First-principles data

Ge5Si (R32), neutral Li interstitial, 48-atom cell, Ge-rich by BEEF-vdW (remark: doubtful: it includes the strain energy of another functional's geometry) => defect formation energy 0.39 eV